Calculated properties

At the r2SCAN+rVV10 level, the band of the rock of CH3 bonded to C (mixed with the bend of CH bonded to two C and Hf; the higher in wavenumber of 2 such; 2 modes per cell) at the reacting site after the step Si-H* + Hf(MeCp)2Me(OMe) → Si-Hf(MeCp)2(OMe)* + CH4 on H-terminated Si(100)-(2×1) (one H per dimer atom) (1.2 nm² cell) (remark: the product may have lower forms) shows a proportion of the band due to the named motion of 64 %.
According to r2SCAN+rVV10, the band of the bend of NH bonded to three Ti (mixed with the symmetric Ti-N stretch of NH bonded to three Ti; Ti-N stretch of NH bonded to three Ti; the 2nd highest in wavenumber of 3 such; 10 modes per cell) on TiN(111) capped by a complete NH layer at the positions of the next N layer (0.9 nm² cell) (remark: an idealized termination; less sure, as it couples to atoms that were held) has a proportion of the band due to the named motion of 74 %.
According to r2SCAN+rVV10, the band of the twist of NH2 bonded to Mo and N (mixed with the rock of NH2 bonded to Mo and N; one mode per cell) at the reacting site after the step N2H4 → NHNH2* + H* (N2H4 dissociates at a bond to H) on Mo(110)-(2×1)-O with O in threefold hollows at half-monolayer coverage (1.1 nm² cell) (remark: the product may have lower forms) has a proportion of the band due to the named motion of 71 %.
At the r2SCAN+rVV10 level, the band of the rock of CH3 bonded to Si (mixed with the antisymmetric Si-C stretch of CH3 bonded to Si; the 2nd highest in wavenumber of 3 such; 2 modes per cell) at the reacting site after the step SiMe3(NMe2) → SiMe3* + NMe2* on bare Ag(111) (1.2 nm² cell) (remark: the product may have lower forms) shows a proportion of the band due to the named motion of 67 %.
At the r2SCAN+rVV10 level, the band of the rock of CH3 bonded to C (mixed with the rock of CH3 bonded to N; C-C stretch of CH3 bonded to C; the highest in wavenumber of 3 such; 5 modes per cell) at the reacting site after the step Hf(NEtMe)4 → Hf(NEtMe)3* + NEtMe* on clean p(2×2)-reconstructed Ge(100) surface with asymmetric dimers (1.3 nm² cell) (remark: the product may have lower forms) shows a proportion of the band due to the named motion of 40 %.
According to r2SCAN+rVV10, the band of the Mo-Cl stretch of Cl bonded to Mo (one mode per cell) at the reacting site after the step O-H* + MoO2Cl2 → O-MoO2Cl* + HCl on hydroxylated (001) surface of monoclinic HfO2 with 7.6 bridging OH groups per nm² (1.1 nm² cell) (remark: the product may have lower forms; less sure, as it couples to atoms that were held) has a proportion of the band due to the named motion of 79 %.
According to r2SCAN+rVV10, the band of the Hf-O stretch of O bonded to C and Hf (mixed with the O-C stretch of CH3 bonded to O; 2 modes per cell) at the reacting site before the step O-Hf(OMe)3* + H2S → O-Hf(OMe)2(SH)* + MeOH (earlier: Hf(OMe)4 monomer binds at O-H and loses OMe as MeOH) on α-cristobalite SiO2(101) with 4.9 single silanols per nm² (1.6 nm² cell) (remark: less sure, as it couples to atoms that were held) has a proportion of the band due to the named motion of 78 %.
According to r2SCAN+rVV10, the band of the rock of CH2 bonded to two C (the higher in wavenumber of 2 such; one mode per cell) at the reacting site after the step Ru(chd)(CO)3 → Ru(chd)(CO)2* + CO (chd = 1,3-cyclohexadiene) on hydroxylated α-Al2O3(0001) surface with 15.3 bridging OH groups per nm² (1.4 nm² cell) (remark: the product may have lower forms) has a proportion of the band due to the named motion of 59 %.
At the r2SCAN+rVV10 level, the band of the bend of NH bonded to three Al (mixed with the Mo-O stretch of O bonded to Mo; the highest in wavenumber of 3 such; one mode per cell) at the reacting site after the step O-H* + MoO2Cl2 → O-MoO2Cl* + HCl on (OH + H)/AlN(10-10) at full coverage (one OH atop each surface Al, one H atop each surface N) (0.9 nm² cell) (remark: the product may have lower forms) shows a proportion of the band due to the named motion of 75 %.
At the r2SCAN+rVV10 level, the band of the bend of CH bonded to two C and Ir (the 5th highest in wavenumber of 5 such; 3 modes per cell) at the reacting site after the step RuCp2 → Ru(C5H5)* + C5H5* on clean Ir(111) (1.0 nm² cell) (remark: the product may have lower forms) shows a proportion of the band due to the named motion of 69 %.
According to r2SCAN+rVV10, the band of the bend of OH bonded to Si (mixed with the Si-O stretch of OH bonded to Si; the lower in wavenumber of 2 such; one mode per cell) at the reacting site after the step O-H* + SiMe3(NMe2) → O-SiMe3* + HNMe2 on 4H-SiC(0001), with one OH on each top Si atom (1.0 nm² cell) (remark: an idealized termination; the product may have lower forms) has a proportion of the band due to the named motion of 61 %.
At the r2SCAN+rVV10 level, the band of the rock of CH2 bonded to C and Zn (mixed with the rock of CH3 bonded to C; one mode per cell) at the reacting site after the step O-H* + ZnEt2 → O-ZnEt* + C2H6 on amorphous InGaZnO4 with 6.9 OH/nm² (1.2 nm² cell) (remark: one small patch, and a learned potential made the glass; noisy force constants; the product may have lower forms) shows a proportion of the band due to the named motion of 74 %.
According to r2SCAN+rVV10, the band of the rock of CH3 bonded to N (mixed with the antisymmetric N-C stretch of CH3 bonded to N; the 3rd highest in wavenumber of 4 such; one mode per cell) at the reacting site after the step Hf(NMe2)4 → Hf(NMe2)3* + NMe2* on clean Ru(0001) (1.0 nm² cell) (remark: the product may have lower forms) has a proportion of the band due to the named motion of 47 %.
At the r2SCAN+rVV10 level, the band of the antisymmetric deformation of CH3 bonded to Si (mixed with the antisymmetric deformation of CH3 bonded to N; 7 modes per cell) at the reacting site after the step SiMe3(NMe2) → SiMe3* + NMe2* on bare m-ZrO2(-111) (1.3 nm² cell) (remark: the product may have lower forms) shows a proportion of the band due to the named motion of 79 %.
According to r2SCAN+rVV10, the band of the bend of NH bonded to two Si (the 3rd highest in wavenumber of 3 such; one mode per cell) at the reacting site after the step N-H* + HfI4 → N-HfI3* + HI on (0001) surface of β-Si3N4 bearing 6.0 NH2 and 6.0 NH per square nanometer (1.5 nm² cell) (remark: the product may have lower forms) has a proportion of the band due to the named motion of 54 %.
At the r2SCAN+rVV10 level, the band of the Hf-O stretch of OH bonded to Hf and La (one mode per cell) at the reacting site after the step O-HfCl3* + H2O → O-HfCl2(OH)* + HCl (earlier: HfCl4 binds at O-H and loses Cl as HCl) on hydroxylated h-La2O3(0001) (10.0 OH nm⁻²) (1.2 nm² cell) (remark: one of several forms of this termination; the product may have lower forms; less sure, as it couples to atoms that were held) shows a proportion of the band due to the named motion of 76 %.
According to r2SCAN+rVV10, the band of the antisymmetric deformation of CH3 bonded to C (mixed with the umbrella of CH3 bonded to C; the lower in wavenumber of 2 such; one mode per cell) at the reacting site before the step Et* + H* → C2H6 (earlier: C2H6 dissociates at a bond to H) on clean Rh(111) (1.0 nm² cell) has a proportion of the band due to the named motion of 51 %.
At the r2SCAN+rVV10 level, the band of the skeletal bend at C bonded to O and three W (mixed with the W-C stretch of C bonded to O and three W; skeletal bend at W bonded to C, O and 10 W; one mode per cell) at the reacting site after the step Ru(dmbd)(CO)3 → Ru(dmbd)(CO)2* + CO* (dmbd = 2,3-dimethylbutadiene) on clean W(110) (1.1 nm² cell) (remark: the product may have lower forms) shows a proportion of the band due to the named motion of 45 %.
According to r2SCAN+rVV10, the band of the antisymmetric Mg-O stretch of O bonded to Hf and three Mg (one mode per cell) at the reacting site after the step O-H* + Hf(NMe2)4 → O-Hf(NMe2)3* + HNMe2 on hydroxylated MgO(111), with 13.1 bridging OH per nm² (0.9 nm² cell) (remark: the product may have lower forms; less sure, as it couples to atoms that were held) has a proportion of the band due to the named motion of 39 %.
At the r2SCAN+rVV10 level, the band of the rock of CH3 bonded to Si (mixed with the antisymmetric Si-C stretch of CH3 bonded to Si; the 2nd highest in wavenumber of 3 such; 2 modes per cell) at the reacting site after the step SiMe3(NMe2) → SiMe3* + NMe2* on bare (010) surface of β-Ga2O3 (1.4 nm² cell) (remark: the product may have lower forms) shows a proportion of the band due to the named motion of 57 %.